DFT results

BiSbTi4O11 (Cm) / DFT-HSE06 / density 5.647 g/cm³ / mean distance to the nearest neighbour 1.912 Å / lattice constant a 14.80 Å / lattice constant b 3.737 Å / lattice constant c 10.17 Å / β of the conventional cell 133.1 °